First-principles data

amorphous mixed oxide of indium, gallium and zinc in the atomic proportions 2:1:3, In atom (bonded to 5 O at 2.09 to 2.18 Å) (the lower in coupling of 2 such), quenched structure 2, no defects | r2SCAN with semicore states (remark: such values missed their lab check, which had only other elements; a learned potential made the glass) | C_Q (e²qQ/h) of ¹¹⁵In 211 MHz